Computed values

According to r2SCAN+rVV10, a free-standing (010) film of 12 cation layers cut from monoclinic (P21/c) HfO2 (bare) (remark: not checked against measurements) has a surface stress along the 5.09 Å cell edge (tensile positive) of 0.95 N/m, a surface stress perpendicular to the 5.09 Å cell edge (tensile positive) of 5.01 N/m and a surface shear stress magnitude along the 5.09 Å cell vector of 0.32 N/m.